DFT results

orthorhombic TiMoSi2 (space group Pmc2_1, no. 26)
functional: r2SCAN
volumetric mass density: 5.80 g/cc
energy above the lowest-energy combination of other phases: 139 meV/atom
atomisation energy per atom: 5.42 eV atom⁻¹
density of states at the Fermi level: 0.48 per eV per atom

triclinic Ge2ON2 (space group P-1, no. 2)
functional: HSE06
calculated lowest direct bandgap: 3.15 eV
calculated Eg (with SOC): 3.08 eV